{"compound": "α-Al2O3", "system": "interstitial cobalt atom, charge +3, atom: Al with 6 O at 1.81 to 1.97 Å and 1 Co at 2.26 Å, 2.3 Å from the defect", "method": "HSE06 ΔSCF on r2SCAN geometries", "remark": "such values missed their lab check, which had only other elements", "Al 2p core-level shift relative to the perfect crystal [eV]": 1.37}